Task: estimate the HSE result for C on O's site next to C on O's site in monoclinic HfO2 (P21/c) (remark: a level of C_O–C_O may be missing).
Answer: metastable transition level above valence band (+3/+2) 0.87 eV, metastable transition level below conduction band (+3/+2) 4.82 eV, metastable transition level above valence band (-2/-3) 5.60 eV, metastable transition level below conduction band (-2/-3) 0.09 eV, metastable transition level above valence band (-3/-4) 3.94 eV and metastable transition level below conduction band (-3/-4) 1.75 eV